r²SCAN gives CaTa2O6 [P42/mnm] a mean Bader basin volume V_Bader of Ca of 11.3 Å³, a mean Bader basin volume V_Bader of Ta of 9.2 Å³ and a mean Bader basin volume V_Bader of O of 13.9 Å³.

r2SCAN+rVV10 gives Pb4(CO3)Cl6·H2O [P21/m] a mean Bader basin volume V_Bader of Pb of 21.8 Å³, a mean Bader basin volume V_Bader of H of 1.9 Å³, a mean Bader basin volume V_Bader of C of 3.3 Å³, a mean Bader basin volume V_Bader of O of 14.3 Å³ and a mean Bader basin volume V_Bader of Cl of 27.2 Å³.

r²SCAN gives Cu4GeLaP2 [P4/nmm] a mean Bader basin volume V_Bader of La of 19.9 Å³, a mean Bader basin volume V_Bader of Cu of 13.1 Å³, a mean Bader basin volume V_Bader of Ge of 17.1 Å³ and a mean Bader basin volume V_Bader of P of 18.4 Å³.

r²SCAN predicts that Ba2Sr [P-3m1] has a mean Bader basin volume V_Bader of Ba of 60.1 Å³ and a mean Bader basin volume V_Bader of Sr of 68.4 Å³.

r²SCAN predicts that Au2CuMg2Sc2Zn [P-4m2] has a mean Bader basin volume V_Bader of Sc of 11.2 Å³, a mean Bader basin volume V_Bader of Mg of 5.9 Å³, a mean Bader basin volume V_Bader of Cu of 21.5 Å³, a mean Bader basin volume V_Bader of Au of 31.4 Å³ and a mean Bader basin volume V_Bader of Zn of 21.9 Å³.

r²SCAN predicts that Cu2NiPt2 [C2/m] has a mean Bader basin volume V_Bader of Ni of 10.4 Å³, a mean Bader basin volume V_Bader of Pt of 16.9 Å³ and a mean Bader basin volume V_Bader of Cu of 10.5 Å³.

r²SCAN gives Ag2Y3Zn7 [R-3m] a mean Bader basin volume V_Bader of Y of 16.9 Å³, a mean Bader basin volume V_Bader of Ag of 20.5 Å³ and a mean Bader basin volume V_Bader of Zn of 18.5 Å³.

r2SCAN+rVV10 predicts that Al2CuISe3 [Cm] has a mean Bader basin volume V_Bader of Cu of 15.5 Å³, a mean Bader basin volume V_Bader of Al of 6.5 Å³, a mean Bader basin volume V_Bader of Se of 34.8 Å³ and a mean Bader basin volume V_Bader of I of 41.4 Å³.